{"compound": "Sc2S3", "space_group": "C2/c, No. 15", "measured": "Sc2S3 (Fddd): band gap 2.78 eV, band gap 2.8 eV", "method": "DFT-HSE06", "computed least direct gap [eV]": 2.08, "computed band gap with spin-orbit coupling [eV]": 1.92}